{"compound": "TiWMoAl", "space_group": "F-43m", "system": "(110) facet, 6.6 Å film", "method": "r2SCAN+SOC", "electron work function [eV]": 4.6}
{"compound": "EuCd2Sb2", "space_group": "P-3m1", "system": "(0001) facet, 22.3 Å film", "method": "r2SCAN", "electron work function [eV]": 3.7}
{"compound": "YPtAg", "space_group": "Cmcm", "system": "(010) facet, 19.0 Å film", "method": "r2SCAN+SOC", "electron work function [eV]": 2.6}
{"compound": "AuCu3Al2", "space_group": "I41/amd", "system": "(001) surface, 11.5 Å film", "method": "HSE06", "electron work function [eV]": 4.5}
{"compound": "Ba2Sc2Sb2P", "space_group": "I4/mmm", "system": "(100) facet, 9.8 Å film", "method": "r2SCAN+SOC", "electron work function [eV]": 2.4}
{"compound": "Zr4NbC4", "system": "(001) film, about 9 Å thick (on the ordered crystal's own axes), with Si for the outermost C", "method": "HSEsol", "electron work function [eV]": 4.6}
{"compound": "LaScNiP2", "space_group": "P63mc", "system": "(10-10) facet, 10.4 Å film", "method": "HISS+SOC", "remark": "doubtful: this k-mesh is coarse for a metal", "electron work function [eV]": 3.3}
{"compound": "Zr3MoC2N2", "space_group": "Cm", "system": "(010) facet, 8.0 Å film", "method": "r2SCAN+SOC", "electron work function [eV]": 3.0}
{"compound": "cadmium diarsenide (CdAs2)", "space_group": "Pna21", "system": "(010) facet, 8.5 Å film", "method": "PBEsol", "electron work function [eV]": 4.8}
{"compound": "CrRh8", "system": "(100) film, about 8 Å thick ({110} on the underlying cubic axes), with Au for the outermost Rh", "method": "PBEsol", "electron work function [eV]": 5.2}
{"compound": "YRhZn", "space_group": "P-62m", "system": "(10-10) facet, 6.1 Å film", "method": "MS-PBEl", "electron work function [eV]": 3.2}
{"compound": "NiCu3Al6", "space_group": "P3m1", "system": "(11-20) facet, 6.1 Å film", "method": "r2SCAN", "electron work function [eV]": 4.7}
{"compound": "TiIrCoGe", "space_group": "I-4m2", "system": "(100) surface, 3.8 Å film", "method": "mBEEF", "electron work function [eV]": 3.7}
{"compound": "Sc3RuPt2", "system": "(10-10) film, about 12 Å thick ({211} on the underlying cubic axes), with Ir for the outermost Pt", "method": "MS1", "electron work function [eV]": 3.6}
{"compound": "Mo2CSi", "space_group": "P-6m2", "system": "(11-20) facet, 4.4 Å film", "method": "r2SCAN", "electron work function [eV]": 4.2}
{"compound": "Fe2Sn13", "space_group": "P-1", "system": "(001) facet, 15.7 Å film", "method": "HSE06", "electron work function [eV]": 4.4}